[scalar-relativistic r²SCAN] isolated neutral F–Cs atom pair, lowest state found, referenced to the free atoms (remark: not checked against measurements): E_int at R = 0.5 Å = 958.0 eV, E_int at R = 0.6 Å = 552.6 eV, E_int at R = 0.7 Å = 341.0 eV, E_int at R = 0.8 Å = 212.1 eV, E_int at R = 0.9 Å = 128.7 eV, E_int at R = 1 Å = 77.02 eV
[r²SCAN with HSE06 band edges] diamond (C), titanium at an interstitial site (Ti_i) (remark: a lower state may be missing; not converged with the cell's size; less sure for a partly filled d or f shell; an unsure finite-size correction; the host's gap may be too narrow): (2+/1+) defect level above the top of the valence band = 0.58 eV, (2+/1+) defect level below the bottom of the conduction band = 4.71 eV
[transition-state theory with Eckart tunneling on PBE0-D3(BJ)//ωB97X-D3(BJ)] ligand-exchange pathway from AlF3 + SiH2Cl2 to AlClF2 + SiH2ClF in the gas phase (remark: not checked against measurements; overstated, as the saddle lies below the reactants): log10 rate constant (cm3 molecule-1 s-1, 100 °C, high-P limit) = -12.2, log10 rate constant (cm3 molecule-1 s-1, 200 °C, high-P limit) = -12.6, log10 rate constant (cm3 molecule-1 s-1, 300 °C, high-P limit) = -12.9, log10 rate constant (cm3 molecule-1 s-1, 400 °C, high-P limit) = -13.0
[DFT-HSE06] diamond cubic Si (Fd-3m), S on Si's site next to interstitial Cl, charge 0, spin 1/2, about Cs symmetry, nucleus: Si with 4 Si at 2.35 to 2.36 Å, 5.57 Å from the atom with the most spin (remark: the isotropic part lacks core polarization): A_iso(²⁹Si) = -39.7 MHz, anisotropic ²⁹Si hyperfine constant b (A∥ = a + 2b) = -2.03 MHz
[DFT-r2SCAN] cubic Rh (Fm-3m, #225), fluorine at an interstitial site (F_i), in equilibrium with HF and H2 at 1 bar each, compound phases excluded (remark: not checked against measurements): log₁₀ c_eq (dissolved F atoms per host atom, T = 100 °C) = -74.2, log₁₀ c_eq (dissolved F atoms per host atom, T = 400 °C) = -43.2, log₁₀ c_eq (dissolved F atoms per host atom, T = 800 °C) = -28.8
[DFT (LDA)] wurtzite-type GaN with zinc substituted on 16.7% and hafnium on 16.7% of the cation sites, (0001) film, 0% biaxial strain, one Ga32Zn8Hf8N48 SQS, single-domain (remark: not checked against measurements): piezoelectric stress constant e33 = 1.73 C/m2, piezoelectric stress constant e31 = -0.54 C/m2, piezoelectric stress constant e15 = -0.29 C/m2, e31,f = -1.31 C/m2
[rev-vdW-DF2//r²SCAN+rVV10] SiMe3(NMe2) adsorbed on fluorinated monoclinic ZrO2(-111), with 18.0 F per nm², 0.75 intact molecules per nm² (remark: not checked against measurements; the surface is metastable, as it has a lower form; a bond of the surface opens): adsorption energy, defined as E(adsorbate/surface) − E(surface) − E(free adsorbate) = -0.59 eV
[DFT-r2SCAN] hcp Re(0001)/fcc Cu(111) interface, stacking from bottom to top, 13:16 coincidence cell, strain ≤ 0.8%, close-packed rows rotated by 14° from one crystal to the next (remark: an idealized interface): lower rhenium net Bader charge per unit area = 0.5 e/nm², net Bader charge of the upper Cu normalised to interface area = -0.5 e/nm²
[r²SCAN+rVV10] monoclinic (P21/c) ZrO2 with Sc on 6.25% of the cation sites, compensating vacancies on 1.56% of the O sites and uncompensated vacancies on 3.12% of the O sites, stress-free, one quasi-random Zr30Sc2O61 cell (remark: not checked against measurements): average low-frequency dielectric constant at constant strain = 19.7, direction-averaged optical permittivity = 5.44, smallest principal component of the clamped static dielectric tensor = 16.7, intermediate principal value of the clamped static dielectric tensor = 20.6, largest principal static dielectric constant at fixed strain = 21.9
[ωB97M-V//ωB97X-D3(BJ)] gas-phase elimination of atomic oxygen from RhO3⁺ yielding RhO2⁺ (remark: not checked against measurements; a ground state's spin is unsure; spin-contaminated): dissociation energy at 0 K = 1.45 eV
[r²SCAN-D4/SMD//B3LYP-D4] the aqueous cleavage of the Si-N bond of Si(NH2)3-NH2 (a cluster model of silicon nitride) by H2SO4, 3 further explicit waters, etchant at 1 mol/L, its parts already together, associative path (remark: this method missed its lab check; ωB97M-V's Si-N barriers are far below those from measured etch rates): ΔG‡ at 25 °C (maximum rise in G from the reactants or any prior on- or off-path minimum) = 42.3 kJ mol⁻¹, log10 of the pseudo-first-order Eyring rate constant per bond in s⁻¹ at 25 °C and 1 mol/L preassociated etchant = 5.4
[ωB97M-V//ωB97X-D3(BJ)] gas-phase dissociative electron attachment e⁻ + chd → C6H7 (SMILES [CH]1C=CC=CC1) + H⁻, parent molecule: 1,3-cyclohexadiene (remark: not checked against measurements): thermodynamic threshold energy at 0 K = 2.39 eV